DFT results

At the SCAN+rVV10 level, BaS2O6 [R3, no. 146] shows an atomic volume of 18.5 Å³/atom.
According to DFT-r2SCAN, lithium calcium cobalt hydride (LiCaCoH6) [F-43m, no. 216] has a calculated band-gap energy of 2.55 eV.
According to vdW-DF-cx, intermetallic WMoRhPt [Pmmm, no. 47] has a calculated band-gap energy of 0.00 eV.
According to evGW0@r2SCAN, Ba2CdB2O6 [C2/m] has a calculated band-gap energy of 5.66 eV.